Task: estimate the optB88-vdW//rev-vdW-DF2 result for the reaction acac* → CH3CCHC(CH3)O* + O* on Al/Cu-terminated θ-CuAl2(101) (acac: acetylacetonate) (remark: not checked against measurements; the surface itself rearranges).
Answer: ΔE_rxn (species adsorbed separately) -0.95 eV